DFT results

SiOCH, modeled as methylated amorphous SiO2 with 2.8 Si-CH3 and 1.4 OH per nm², inhibitor layer of ethanol (bound by EtOH → C2H5O* + H*, opening a bond of the surface), 1.45 nm² cell by rev-vdW-DF2//r2SCAN+rVV10 (remark: r2SCAN+rVV10 missed its lab check on layers' densities and losses; one patch of a glass that a learned potential made; sensitive to the site; the slab may have a lower form; this layer may not form) => saturated surface coverage, with filling stopped when sites run out or the energy gain per further molecule is more than 0.8 eV below that of the first 3.4 molecules per nm²
reaction C2H5* → C2H4* + H* on Si-terminated ZrSi2(021) (axes c < a < b) by rev-vdW-DF2 (remark: this method missed its lab check) => activation energy from the adsorbed reactant 1.58 eV